Ca3Mg4 (I4/mmm), (101) surface plane, 11.1 Å thick; vdW-DF-cx (remark: doubtful: it includes the strain energy of another functional's geometry); surface energy σ 0.91 J/m²
HfPt3Pd4 (Immm), (010) surface plane, 9.9 Å thick; TM (remark: doubtful: it includes the strain energy of another functional's geometry); surface energy σ 2.38 J/m²
ordered Hf0.25Ti0.75Si (Pmc2_1), (010) surface plane, 10.1 Å thick; GGA-PBEsol; surface energy σ 2.65 J/m²
ordered Hf0.2Ti0.8C (I4/m), (100) surface plane, 10.3 Å thick; MACE-MPA-0 (machine-learned potential); surface energy σ 2.66 J/m²
perovskite SmVO3, (001) surface plane, 8.1 Å thick; GGA-PBEsol; surface energy σ 1.26 J/m²
CaRuAsF (P4/nmm), (100) surface plane, 6.0 Å thick; PET-MAD-S 1.6 (machine-learned potential); surface energy σ 1.38 J/m²
NbAu (Cmme), (100) surface plane, 5.4 Å thick; GGA-PBEsol; surface energy σ 2.01 J/m²
ScIrSn (P-62m), (10-10) surface, 13.0 Å film; r2SCAN+D3(BJ); surface energy σ 1.93 J/m²
EuPdGe3 (I4mm), (100) surface plane, 6.6 Å thick; HSE (remark: doubtful: it includes the strain energy of another functional's geometry); surface energy σ 0.79 J/m²
CsNaTe (P4/nmm), (100) surface plane, 5.2 Å thick; r2SCAN+D4 (remark: doubtful: it includes the strain energy of another functional's geometry); surface energy σ 0.26 J/m²
Ba2Zn2SiSn (P-6m2), (11-20) surface, 4.5 Å film; r²SCAN; surface energy σ 0.66 J/m²
Cs2Zn2STe2 (C2/m), (010) surface plane, 11.0 Å thick; r²SCAN; surface energy σ 0.24 J/m²